{"formula": "rhombohedral TiSiC₂", "sg": "R3m", "xc": "GGA-PBEsol", "lowest optical phonon at the zone centre (negative if imaginary) [cm⁻¹]": 164.7, "mean electronic relative permittivity": 13.29, "mean lattice thermal conductivity at 300 K [W/(m K)]": 107.1, "lattice thermal conductivity across the c axis at 300 K [W/(m K)]": 130.4, "lattice thermal conductivity along the c axis at 300 K [W/(m K)]": 60.46, "mean lattice thermal conductivity at 300 K with a single isotope of each element [W/(m K)]": 118.7}